Calculated properties

| Crystal | Space group | System | Theory | Remark | Result |
|---|---|---|---|---|---|
| CdGa2O4 | P-42m | neutral cadmium-site vacancy, 28-atom cell, from the pure elements | PBEsol | - | E_f 5.35 eV |
| MoRh2 | Cmcm | neutral interstitial oxygen, 36-atom cell, Rh-rich | r2SCAN | - | E_f 0.33 eV |
| HfTi2C2N | P3m1 | - | HSE03+SOC | - | electronic density of states near the Fermi level (within about 0.2 eV) 0.170 states/eV per atom |
| La4FeCuCo2Ge8 | Cm | - | r2SCAN | doubtful: it includes the strain energy of another functional's geometry | formation energy referenced to the Amm2 phases of La2FeCoGe4 and La2CuCoGe4 3.285 meV atom⁻¹ |
| Ta3W2C5 | Immm | (010) surface plane, 6.6 Å film | PBEsol | - | electronic density of states near the Fermi level (within about 0.2 eV) 0.568 states/eV per atom |
| Y2Tl2SSe3 | P3m1 | neutral Y vacancy (next to 6 Se), 32-atom cell | HSE06 | doubtful | total spin magnetic moment of the cell 1 μB |
| Cs2Cd2SPo2 | C2/m | (010) surface plane, 7.1 Å film | PBEsol | - | CBM depth below vacuum 2.94 eV |
| Bi3TaO7 | C2221 | neutral oxygen interstitial, 44-atom cell | HSE06 | - | calculated widest band gap in the vicinity of the Fermi level 3.607 eV; calculated gap between the highest occupied and lowest unoccupied levels 3.607 eV |
| CaSnF6 | Fm-3m | (001) surface, 8.4 Å film | HSE06 | - | calculated direct gap Eg,dir 7.608 eV |
| NaInSb | P1 | - | r2SCAN | - | calculated gap between the highest occupied and lowest unoccupied levels 0.161 eV |
| BaY3Ru | Pmma | (001) surface plane, 19.9 Å film | PBEsol | - | electronic density of states near the Fermi level (within about 0.2 eV) 1.047 states/eV per atom |
| Li4Ca3Si2N6 | C2/m | neutral lithium-site vacancy, 30-atom cell | r2SCAN | doubtful: the moment doesn't fit the electron count, so bands are partly filled on this k-mesh | total spin magnetic moment of the cell 0.666 μB; maximum spin magnetic moment on a single atom 0.086 μB |
| Pt2Pd3Zn2 | - | slab cut parallel to the (100) plane, about 13 Å thick (on the ordered crystal's own axes), with Cu for the outermost Pd | vdW-DF-cx | - | electron work function 4.40 eV |
| Y4Ir2Pd | R-3m | zirconium-for-yttrium substitution (7-fold site), 1 in 16 | TM | doubtful: it includes the strain energy of another functional's geometry | substitution energy 0.15 eV |
| Fe2Co5Ge | Pbam | (100) surface, 12.2 Å film | HSE06 | - | calculated bandgap 0.00 eV |
| ordered Cs0.5Rb0.25K0.25CdP | C2/m | - | PBEsol | - | ΔEf -0.33 eV/atom |
| CsAg3Se2 | C2/m | (100) surface plane, 15.2 Å film | r2SCAN+rVV10 | - | calculated bandgap 0.42 eV |
| NiCu4Al2 | Cm | - | HSEsol | - | calculated bandgap 0.00 eV |
| La2Mn4RhB4 | Fmmm | - | r2SCAN | - | electronic density of states near the Fermi level (within about 0.4 eV) 0.511 states/eV per atom; spin polarization near EF -45.08 %; maximum spin magnetic moment on a single atom 2.528 μB; formation energy referenced to the Fmmm phases of La2Mn5B4 and La2Rh5B4 -7.773 meV atom⁻¹ |
| Co2AlSi2 | P-3m1 | palladium-for-aluminum substitution, 1 in 6 | PBEsol | - | electronic density of states near the Fermi level (within about 0.4 eV) 0.454 states/eV per atom |
| RuNi4Al5 | C2/m | (100) surface plane, 11.8 Å film | WC | doubtful: it includes the strain energy of another functional's geometry | surface energy γ 2.28 J m⁻² |
| In4Cu4BiSb3 | P-43m | - | PET-OMat-S (machine-learned potential) | - | polycrystalline shear modulus in the Voigt-Reuss-Hill approximation 6.36 GPa; aggregate Young's modulus Y (VRH) 18.44 GPa; highest Γ-point phonon frequency of the simulation cell 141.2 cm-1; formation energy referenced to the F-43m phases of InCuSb and InCuBi 0.347 meV atom⁻¹; VRH Poisson's ratio 0.449; polycrystalline longitudinal sound velocity 2.990 km/s |
| K2Ti2O5 | C2/m | - | HSE06 | - | average volume per atom 15.7 Å³/atom |
| Rb2Ti6O13 | C2/m | neutral oxygen interstitial, 42-atom cell | HSE06 | - | maximum host-atom displacement 0.693 Å |